BiNbO4 (I41/amd); HSE06 hybrid DFT (remark: doubtful: it includes the strain energy of another functional's geometry); energy of formation: -2.1 eV per atom
Ag2PbSiSe2Te2 (C2); r2SCAN meta-GGA; energy of formation: -0.3 eV per atom